Simulation summary

formula	space group	case	method	spectral weight on magnetic ions normalised to the total at the poorer edge of the DMFT energy gap, assigned 0 if there is no gap or a broad band sets it [%]
rhombohedral CrB₆O₁₂	#148	double counting: following, kelvin: 600	r2SCAN+DMFT at 600 K	0.00
L10 NiPt	#123	double counting: fixed, kelvin: 600	r2SCAN+DMFT at 600 K with a fixed double counting	0.00
LaCuO3	Pm-3m	double counting: following, kelvin: 600	r2SCAN+DMFT at 600 K	0.00
tetragonal YFe₄P₂	#136	double counting: fixed, kelvin: 300	r2SCAN+DMFT at 300 K with a fixed double counting	0.00
V3As2O9	P4bm	double counting: following, kelvin: 600	PBEsol+DMFT at 600 K with no U on the anions	74
monoclinic CuHfF₇	#4	double counting: following, kelvin: 600	r2SCAN+DMFT at 600 K	39
Ni7Pd2	Immm	u: 3.0, double counting: fixed, kelvin: 600	r2SCAN+DMFT at 600 K with U = 3 eV and a fixed double counting	0.00
rhombohedral LiV₆O₇	#148	double counting: following, kelvin: 600	r2SCAN+DMFT at 600 K	0.00